Simulation summary

* Sr4ZrHf3O12 (space group Pmmm), at 2 GPa: PBEsol V/N 13.7 A^3/atom